## BiZn(OH)Te2·5H2O in Cm, No. 8
HSE06 results
calculated minimum direct energy gap: 1.96 eV

## RuMo2Te4 in P-1, No. 2
HSE06 results
calculated minimum direct energy gap: 0.44 eV

## InAl2Sb3 in P3m1, No. 156
HSE06 results
calculated minimum direct energy gap: 1.43 eV
calculated band gap in the presence of spin-orbit coupling: 1.17 eV

## KTlZnSiTe4 in I222
HSE06 results
calculated minimum direct energy gap: 2.24 eV
calculated band gap in the presence of spin-orbit coupling: 1.85 eV
crystal density: 5.54 g/cm^3
E_hull (compound itself excluded from the hull): 9 meV per atom

## Cs3KPdPtC4 in Cm, No. 8
HSE06 results
calculated minimum direct energy gap: 2.21 eV
calculated band gap in the presence of spin-orbit coupling: 2.01 eV

## Na2ZnSnS4 in Pc, No. 7
HSE06 results
calculated minimum direct energy gap: 3.24 eV
measured: Na2ZnSnS4 (tetragonal, I-4): band gap = 3.1 eV

## TlHg3Cd3SnAs3Se12 in R3, No. 146
HSE06 results
calculated minimum direct energy gap: 2.56 eV

## CsGa5Sb6 in Pnn2
HSE06 results
calculated minimum direct energy gap: 1.25 eV

## CsPaO3 in R-3, No. 148
HSE06 results
calculated minimum direct energy gap: 5.57 eV
calculated band gap in the presence of spin-orbit coupling: 5.26 eV
crystal density: 6.23 g/cm^3
E_hull (compound itself excluded from the hull): 18 meV per atom

## Ti2Ta2O9 in Cmcm, No. 63
r2SCAN results
calculated minimum direct energy gap: 3.40 eV

## LiBiSe2 in Fd-3m
HSE06 results
calculated minimum direct energy gap: 2.25 eV

## NbV5O15 in Cm, No. 8
r2SCAN results
calculated minimum direct energy gap: 2.29 eV